{"formula": "In2Te3", "sg": "Cc", "xc": "mBJ", "theoretical difference between the lowest direct gap and the fundamental band gap in mBJ [eV]": 0.00}
{"formula": "LuSF", "sg": "P4/nmm", "xc": "mBJ", "theoretical difference between the lowest direct gap and the fundamental band gap in mBJ [eV]": 0.00}